Computed values

Crystal	Case	Functional	Remark	Result
amorphous In-Ga-Zn oxide (In:Ga:Zn = 3:1:2)	O atom (bonded to 3 In; 3.26 Å from the defect) at an O vacancy (charge 0; the missing O was bonded to 2 In, 1 Ga and 1 Zn; nearest metals In at 1.5 Å, In at 1.7 Å, Ga at 2.3 Å, Zn at 2.9 Å and Ga at 3.4 Å)	LAK on r2SCAN geometries	such values missed their lab check; a learned potential made the glass; includes a lasting rearrangement of the glass	C_Q(¹⁷O) 3.81 MHz
amorphous InGaZnO4 of low density (5.53 g/cm³)	O atom (bonded to 1 In and 2 Ga; 3.08 Å from the defect) at interstitial H (charge +1; as a hydroxyl; nearest metals In at 2.6 Å, In at 2.6 Å, In at 2.7 Å, Ga at 2.8 Å and Ga at 2.8 Å)	HSE06 on r2SCAN geometries	such values missed their lab check; a learned potential made the glass; includes a lasting rearrangement of the glass	C_Q(¹⁷O) 5.79 MHz
a-InGaZnO (In:Ga:Zn = 1:3:2)	O atom (bonded to 2 In and 2 Ga at 1.84 to 2.61 Å), non-defective cell, melt-quench realization 1	r2SCAN with semicore states	such values missed their lab check; a learned potential made the glass	C_Q(¹⁷O) 5.50 MHz
indium gallium oxide (amorphous, 1 In per 5 Ga)	O atom (of a hydroxyl; neighbours Ga at 2.07 Å (which has 5 O), In at 2.24 Å (6 O), In at 2.26 Å (6 O); H at 0.978 Å; 0.98 Å from the defect) at interstitial H (charge +1; as a hydroxyl; nearest metals In at 2.4 Å, Ga at 2.5 Å, In at 2.6 Å, Ga at 3.0 Å and Ga at 3.4 Å)	LAK on r2SCAN geometries	such values missed their lab check; a learned potential made the glass	C_Q(¹⁷O) -5.58 MHz; EFG tensor asymmetry 0.19
amorphous In-Ga-Zn oxide (In:Ga:Zn = 2:2:1)	O atom (bonded to 3 In and 1 Ga; to 2 In and 1 Ga without the defect; 2.52 Å from the defect) at interstitial H (charge -1; as H on metal; nearest metals In at 1.9 Å, In at 2.0 Å, Zn at 2.5 Å, Ga at 2.7 Å and Zn at 3.1 Å)	LAK on r2SCAN geometries	such values missed their lab check; a learned potential made the glass; usually not the lowest form at this charge; includes a lasting rearrangement of the glass	C_Q(¹⁷O) 3.62 MHz
indium gallium oxide (amorphous, 1 In per 1 Ga)	O atom (bonded to 4 In; 3.61 Å from the defect) at an O vacancy (charge 0; the missing O was bonded to 2 In and 1 Ga; nearest metals Ga at 1.7 Å, In at 1.9 Å, In at 2.0 Å, Ga at 3.7 Å and In at 3.7 Å)	r2SCAN	such values missed their lab check; a learned potential made the glass; the structure isn't a minimum in HSE06	C_Q(¹⁷O) -3.26 MHz; EFG tensor asymmetry 0.20
a-InGaZnO (In:Ga:Zn = 1:1:4)	O atom (bonded to 1 Ga and 2 Zn; 1.72 Å from the defect) at interstitial H (charge +1; as a hydroxyl; nearest metals Ga at 2.5 Å, Zn at 2.5 Å, Zn at 2.5 Å, Zn at 2.6 Å and Zn at 2.9 Å)	HSE06 on r2SCAN geometries	such values missed their lab check; a learned potential made the glass	C_Q(¹⁷O) -3.70 MHz
indium gallium oxide (amorphous, 2 In per 1 Ga)	O atom (bonded to 1 In and 2 Ga at 1.93 to 2.05 Å), non-defective cell, melt-quench realization 2	LAK on r2SCAN geometries	such values missed their lab check; a learned potential made the glass	C_Q(¹⁷O) 5.38 MHz
a-InGaZnO (In:Ga:Zn = 3:1:1)	O atom (bonded to 3 In and 1 Ga; to 2 In and 1 Ga without the defect; 3.89 Å from the defect) at an O vacancy (charge +2; the missing O was bonded to 2 In and 2 Zn; nearest metals Zn at 2.2 Å, Zn at 2.7 Å, In at 2.9 Å, Ga at 3.1 Å and Ga at 3.1 Å)	r2SCAN	such values missed their lab check; a learned potential made the glass	C_Q(¹⁷O) 3.02 MHz; EFG tensor asymmetry 0.80
a-InGaZnO (In:Ga:Zn = 4:2:3)	O atom (bonded to 1 In and 2 Zn; 3.65 Å from the defect) at an O vacancy holding one H (charge -1; as H on metal; the missing O was bonded to 3 In and 1 Zn; nearest metals In at 2.2 Å, In at 2.2 Å, Zn at 2.3 Å, In at 2.3 Å and Ga at 3.2 Å)	LAK on r2SCAN geometries	such values missed their lab check; a learned potential made the glass; it may ionize in a larger cell; metals trap two of the electrons, and in HSE06 such forms are almost never as stable as charge +1	C_Q(¹⁷O) 3.78 MHz
a-InGaZnO (In:Ga:Zn = 1:1:2)	O atom (bonded to 1 In, 1 Ga and 2 Zn; 3.06 Å from the defect) at interstitial H (charge -1; as H on metal; nearest metals In at 1.8 Å, In at 2.0 Å, In at 2.9 Å, Zn at 3.0 Å and Zn at 3.0 Å)	r2SCAN	such values missed their lab check; a learned potential made the glass; usually not the lowest form at this charge; includes a lasting rearrangement of the glass	C_Q(¹⁷O) -2.06 MHz; EFG tensor asymmetry 0.75
a-InGaZnO (In:Ga:Zn = 1:2:1)	O atom (bonded to 2 Ga and 1 Zn; 2.87 Å from the defect) at an O vacancy (charge +2; the missing O was bonded to 2 In and 1 Ga; nearest metals Ga at 2.0 Å, In at 2.0 Å, In at 2.9 Å, In at 3.4 Å and Ga at 3.5 Å)	LAK on r2SCAN geometries	such values missed their lab check; a learned potential made the glass; includes a lasting rearrangement of the glass	C_Q(¹⁷O) 4.69 MHz
amorphous In-Ga-Zn oxide (In:Ga:Zn = 5:1:6)	O atom (bonded to 4 In; 2.90 Å from the defect) at interstitial H (charge -1; as H on metal; nearest metals In at 1.9 Å, In at 1.9 Å, In at 2.8 Å, Zn at 3.0 Å and Zn at 3.2 Å)	LAK on r2SCAN geometries	such values missed their lab check; a learned potential made the glass; usually not the lowest form at this charge	C_Q(¹⁷O) 2.25 MHz
a-InGaZnO (In:Ga:Zn = 2:1:3)	O atom (bonded to 2 In and 2 Zn; to 1 In and 2 Zn without the defect; 3.07 Å from the defect) at interstitial H (charge -1; as H on metal; nearest metals Zn at 1.6 Å, Zn at 1.7 Å, In at 2.9 Å, In at 3.1 Å and Zn at 3.3 Å)	r2SCAN	such values missed their lab check; a learned potential made the glass; usually not the lowest form at this charge	C_Q(¹⁷O) -2.59 MHz; EFG tensor asymmetry 0.53
a-InGaZnO (In:Ga:Zn = 2:1:2)	O atom (bonded to 1 In and 3 Zn at 1.99 to 2.24 Å), non-defective cell, melt-quench realization 3	r2SCAN	such values missed their lab check; a learned potential made the glass	C_Q(¹⁷O) -3.55 MHz; EFG tensor asymmetry 0.44
a-InGaZnO (In:Ga:Zn = 2:1:1)	O atom (bonded to 2 In and 1 Ga; 2.96 Å from the defect) at an O vacancy holding one H (charge -1; as H on metal; the missing O was bonded to 4 In; nearest metals In at 1.9 Å, In at 2.4 Å, In at 2.7 Å, In at 2.9 Å and In at 3.5 Å)	LAK on r2SCAN geometries	such values missed their lab check; a learned potential made the glass; it may ionize in a larger cell; metals trap two of the electrons, and in HSE06 such forms are almost never as stable as charge +1	C_Q(¹⁷O) 5.45 MHz
amorphous In-Zn oxide (In:Zn = 1:3)	O atom (bonded to 2 In and 2 Zn; 3.97 Å from the defect) at interstitial H (charge -1; as H on metal; nearest metals Zn at 1.8 Å, Zn at 1.9 Å, In at 2.1 Å, Zn at 2.9 Å and Zn at 3.0 Å)	LAK on r2SCAN geometries	such values missed their lab check; a learned potential made the glass; usually not the lowest form at this charge; the sign means little, as η is near 1	C_Q(¹⁷O) 2.84 MHz
indium gallium oxide (amorphous, 3 In per 1 Ga)	O atom (bonded to 4 In at 2.07 to 2.60 Å), non-defective cell, melt-quench realization 2	HSE06 on r2SCAN geometries	such values missed their lab check; a learned potential made the glass; the sign means little, as η is near 1	C_Q(¹⁷O) 3.03 MHz
indium zinc oxide (amorphous, 1 In per 5 Zn)	O atom (bonded to 4 Zn at 1.91 to 1.95 Å), non-defective cell, melt-quench realization 1	HSE06 on r2SCAN geometries	such values missed their lab check; a learned potential made the glass	C_Q(¹⁷O) 0.78 MHz
a-In2O3	O atom (bonded to 3 In; 2.87 Å from the defect) at interstitial H (charge -1; as H on metal; nearest metals In at 1.8 Å, In at 2.0 Å, In at 2.5 Å, In at 3.3 Å and In at 3.7 Å)	r2SCAN	such values missed their lab check; a learned potential made the glass; usually not the lowest form at this charge	C_Q(¹⁷O) 5.41 MHz; EFG tensor asymmetry 0.24
gallium zinc oxide (amorphous, 5 Ga per 1 Zn)	O atom (bonded to 3 Ga; 3.95 Å from the defect) at an O vacancy (charge +2; the missing O was bonded to 2 Ga and 2 Zn; nearest metals Ga at 2.2 Å, Ga at 2.4 Å, Zn at 2.5 Å, Zn at 2.7 Å and Ga at 3.0 Å)	LAK on r2SCAN geometries	such values missed their lab check; a learned potential made the glass; includes a lasting rearrangement of the glass	C_Q(¹⁷O) 4.73 MHz
amorphous Ga2O3	O atom (bonded to 3 Ga at 1.87 to 1.92 Å), defect-free, quenched sample 3	r2SCAN with semicore states	such values missed their lab check; a learned potential made the glass	C_Q(¹⁷O) 4.30 MHz